formula; system; theory; remark; result
the reaction NH3* + Br* → NH2* + HBr* on Al-terminated Al3Ta(110); -; harmonic transition-state theory on optB88-vdW//rev-vdW-DF2; the same calculation in rev-vdW-DF2 missed its lab check on barriers; log10(k_rev/s⁻¹) at 300 °C, per site at unit coverages 9.3
reaction H2O* + O* → 2 OH* on Mo(110) precovered with 10.7 O per nm²; supercell area of 1.12 nm²; harmonic transition-state theory on RPBE//rev-vdW-DF2; the layer has a lower arrangement that the search missed; log10(k_rev/s⁻¹) at 300 °C, per site at unit coverages 7.3
the reaction Mo(NH3)(OH)* → Mo(NH2)(OH)* + H* on Mo/N-terminated β-Mo2N(001); -; harmonic transition-state theory on RPBE//rev-vdW-DF2; the program warned about an electronic state; log10(k_rev/s⁻¹) at 300 °C, per site at unit coverages -2.0
dissociation of adsorbed SiF3N(CH3)2 into SiF2N(CH3)2* and F* on Si-terminated NbSi2(10-12); -; harmonic transition-state theory on RPBE//rev-vdW-DF2; "the saddle has no imaginary mode on a rigid slab; the surface itself rearranges; DFT didn't follow the whole path"; "log10(k_rev/s⁻¹) at 300 °C, per site at unit coverages 0.5; log10 of the reaction probability per incident gas molecule at 300 °C -16.7"
SiI3* → SiI2* + I* step on the Ni-terminated δ-Ni2Si(100) slab (axes b < a < c); -; harmonic transition-state theory on r2SCAN+rVV10//rev-vdW-DF2; "the same calculation in rev-vdW-DF2 missed its lab check on barriers; a bond is so stretched that an adsorbate may be little more than its pieces; no saddle was found on the path"; log10(k_rev/s⁻¹) at 300 °C, per site at unit coverages 5.3
elementary step SiH3SiH2* → SiH3* + SiH2* over the Si termination of hexagonal MoSi2(10-11); -; harmonic transition-state theory on RPBE//rev-vdW-DF2; further bonds break past the saddle; log10(k_rev/s⁻¹) at 300 °C, per site at unit coverages 7.0
H2O(ads) → OH(ads) + H(ads) on RuAl(100) (Al termination, O precoverage 20.5 nm⁻²); supercell area of 1.07 nm²; harmonic transition-state theory on r2SCAN+rVV10//rev-vdW-DF2; "the same calculation in rev-vdW-DF2 missed its lab check on clean surfaces' barriers; the surface itself rearranges; an adsorbed state may be short-lived; the layer rearranges into a higher form than its reference, and a lower one may exist; the layer has a lower arrangement that the search missed; the barrier may be too high, as the path starts above the reactants' lowest state; may include a further rebuilding of the surface"; log10(k_rev/s⁻¹) at 300 °C, per site at unit coverages -26.4
elementary step Ru(PF3)* → Ru* + PF3* over the (0001) facet of ruthenium with oxygen preadsorbed at 9.8 atoms nm⁻²; supercell area of 1.02 nm²; harmonic transition-state theory on r2SCAN+rVV10//rev-vdW-DF2; "the same calculation in rev-vdW-DF2 missed its lab check on clean surfaces' barriers; the layer rearranges into a higher form than its reference, and a lower one may exist; the barrier may be too high, as the path starts above the reactants' lowest state; the saddle has no imaginary mode on a rigid slab"; log10(k_rev/s⁻¹) at 300 °C, per site at unit coverages 4.5
the reaction Al(CH3)3Br* + TiBr3* → Al(CH3)2Br* + Ti(CH3)Br3* on Al-terminated γ-TiAl(110); -; harmonic transition-state theory on r2SCAN+rVV10//rev-vdW-DF2; "the same calculation in rev-vdW-DF2 missed its lab check on barriers; the barrier may be too low, as DFT didn't follow the whole path; only an estimate, as no saddle converged; the slab's lower magnetic state isn't used"; log10(k_rev/s⁻¹) at 300 °C, per site at unit coverages 4.1
the reaction Al(CH3)* → Al* + CH3* on Al/Ni-terminated NiAl(110) precovered with 12.8 Al per nm²; 0.94 nm² cell; harmonic transition-state theory on optB88-vdW//rev-vdW-DF2; "the same calculation in rev-vdW-DF2 missed its lab check on clean surfaces' barriers; the surface itself rearranges"; log10(k_rev/s⁻¹) at 300 °C, per site at unit coverages 9.4
the reaction CH3NCH* → CH2NCH* + H* on Si-terminated NiSi2(111); -; harmonic transition-state theory on optB88-vdW//rev-vdW-DF2; "the same calculation in rev-vdW-DF2 missed its lab check on barriers; the surface itself rearranges"; log10(k_rev/s⁻¹) at 300 °C, per site at unit coverages 6.2
reaction Ni(acac)2* → Ni(acac)* + acac* on Ni/Si-terminated NiSi(111); acac: acetylacetonate; harmonic transition-state theory on r2SCAN+rVV10//rev-vdW-DF2; "the same calculation in rev-vdW-DF2 missed its lab check on barriers; DFT didn't follow the whole path"; "log10(k_rev/s⁻¹) at 300 °C, per site at unit coverages -10.6; log10 of the reaction probability per incident gas molecule at 300 °C 0.0"